## (1 1 0) RuZr5 surface (P4/mmm), 6.9 Å slab
r2SCAN meta-GGA results
work function: 3.81 eV

## InAu2SbBi2, slab model of the (11-20) surface, ~9 Å thick, indexed on the ordered crystal's axes
SG4 results
work function: 4.13 eV

## (1 1 0) NiIrTiSc surface (F-43m), 6.6 Å slab
rMS-RPBEl results
work function: 3.78 eV

## (1 0 0) AuPtTi surface (P4/nmm), 10.1 Å slab
r2SCAN+rVV10 results
work function: 4.39 eV